DFT results

formula, space group, system, theory, remark, p-projected spin magnetization within the atom's PAW sphere [electrons]
monoclinic HfO₂, P2₁/c, "W at an interstitial site (Wᵢ), charge -3, spin 1/2, about C1 symmetry, nucleus: O with 4 Hf at 2.18 to 2.29 Å and 1 W at 2.23 Å, 2.23 Å from the atom with the most spin", HSE06 hybrid DFT, this charge is never the stable one, 0.016
α-quartz SiO₂, P3₂21, "C substitutional on Si paired with a Ge substitutional on Si (CSi–GeSi), charge -1, spin 1/2, about C1 symmetry, nucleus: O with 1 C at 1.40 Å and 1 Si at 1.62 Å, 4.07 Å from the atom with the most spin", HSE06 hybrid DFT, this charge is never the stable one, 0.013